compound; symmetry; system; functional; calculated energy gap of a single layer in vacuum [eV]
PdTe2; P-3m1; -; r2SCAN+rVV10; 0.24
SbAsTeS; P2₁/m, No. 11; -; r2SCAN+rVV10; 0.45
RhOCl; Pmmn, No. 59; orbitals: Cl O Rh; r2SCAN+rVV10; 0.49
silver platinum iodide Ag₂PtI₆; P3̄1m, No. 162; -; r2SCAN+D4; 0.91
AgP₃Se₆; R3, No. 146; -; optB86b-vdW; 1.43
Si2O3Br2; P321; -; rev-vdW-DF2; 5.02
BiSbTe3; R3m; -; rev-vdW-DF2; 0.77
α-SnSe; Pnma; -; optB86b-vdW; 0.96